DFT-HSE06 predicts that Tb2CoGa8 (P4/mmm) (remark: not the ground state) has a DOS near E_F (about ±0.4 eV) of 0.281 states/eV per atom, a spin polarisation in the vicinity of the Fermi level of -1.62 % and a maximum spin magnetic moment on a single atom of 6.079 Bohr magnetons.
DFT-HSE06 gives tetragonal PdCs2H4 (I4/mmm) a theoretical E_gap of 3.66 eV.
DFT-PBEsol predicts that orthorhombic Mg2TeS (Cmmm) has a V/N of 28.7 A^3/atom.
AM05 predicts that the (11-20) surface of MgZn2SSe2 (P3m1) (4.0 Å film) (remark: doubtful: it includes the strain energy of another functional's geometry) has a surface energy γ of 0.38 J/m^2.
DFT-PBEsol predicts that tetragonal CrBaO4(110) (I4_1/amd) (slab thickness = 5.6 Å) has a surface energy γ of 0.34 J/m^2.
DFT-HSE06 gives tantalum substituting for titanium in trigonal TiSi2 (P3_212) (substituted fraction x = 1/9) an energy of substitution of -0.11 eV.
DFT-r2SCAN predicts that aluminum substituting for gallium (next to 6 Ga, 3 Nb and 3 V) in trigonal Ga2VNb3C2 (P3m1) (substituted fraction x = 1/8) has an energy of substitution of 0.11 eV.
DFT-r2SCAN gives a neutral La vacancy in La2CoPdC (P4/mmm) (30-atom cell) a mean radial shift ⟨Δr⟩ of the defect's first neighbours (negative if inward) of 0.013 Å and a maximum displacement of a host atom from its unrelaxed position of 1.049 Å.
SevenNet-l3i5 (machine-learned potential) gives phosphorus substituting for tellurium in tetragonal Nb5Te4 (I4/m) (substituted fraction x = 1/12) an energy of substitution of -1.06 eV.
rev-vdW-DF2 gives the (110) surface of Pt3Cu2 (P4/m) (17.2 Å film) a DOS near E_F (about ±0.2 eV) of 0.965 states/eV per atom.
mBJ predicts that tetragonal RaLi2SiS4 (I-42m) has a theoretical widest DOS gap near the Fermi level E_F of 4.035 eV and a theoretical occupied-unoccupied gap of 4.035 eV.
r2SCAN+rVV10 predicts that a neutral native bromine interstitial in trigonal TcNiBr6 (P-31m) (cell size N_atoms = 24) (remark: doubtful: the run may have ended in a false, metastable or unconverged electronic or spin state) has a maximum spin magnetic moment on a single atom of 1.453 Bohr magnetons.